| Formula | Functional | Energy relative to the starting structure [eV] |
|---|---|---|
| Si: silicon with 1 B, 1 O and 1 H added, and 2 Si removed, structure 8b0e64 | r²SCAN | -0.63 |